First-principles data

At the rVV10 level, monoclinic S1 Se1 Sn1 (C2/c, monoclinic) shows a volume per atom of 25 Å^3/atom.

At the BEEF-vdW level, tetragonal Lu2 O5 Sr3 Te1 (P4/mmm, tetragonal) shows a volume per atom of 20 Å^3/atom.

At the r²SCAN+rVV10 level, orthorhombic Ni1 Rh2 (Pmmn, orthorhombic) shows a volume per atom of 13 Å^3/atom.

At the PET-MAD-S 1.6 (machine-learned potential) level, orthorhombic Pb1 S2 Sn1 (Pmmn, orthorhombic) shows a volume per atom of 26 Å^3/atom.

At the MACE-MPA-0 (machine-learned potential) level, Zr2IrNiGe4 (Pm) shows a volume per atom of 18 Å^3/atom.

At the PET-OMat-S (machine-learned potential) level, Mo2Ru3Ni (P3m1) shows a volume per atom of 14 Å^3/atom.

At the rev-vdW-DF2 level, orthorhombic ordered W0.5Mo0.5Te2 (Pmn2_1, orthorhombic) shows a volume per atom of 26 Å^3/atom.

At the DFT-r2SCAN level, rhombohedral Ba1 Ni2 Si1 (R-3m, rhombohedral) shows a volume per atom of 20 Å^3/atom.